Simulation summary

## MoScSi (Pnma, No. 62)
r2SCAN results
small-sphere absorption in water over the 400–700 nm range: 12 μm²/μm³
small-sphere absorption in water over the 700–1350 nm range: 4.2 μm²/μm³

## Sn3MnBa4O12 (Im-3m, No. 229)
r²SCAN+U results
first-neighbor distance r(Mn–O): 1.97 Å
first-neighbor distance r(Sn–O): 2.04 Å
first-neighbor distance r(Ba–O): 2.88 Å